Calculated properties

DFT-LDA predicts that the (110) surface of Ag2SiAs2 (I-42d) (14.4 Å film) (remark: doubtful: it includes the strain energy of another functional's geometry) has a surface energy of 0.60 J/m2. SG4 gives Cu2HgSiO4 (Pmn2_1, #31) a calculated energy band gap of 0.00 eV.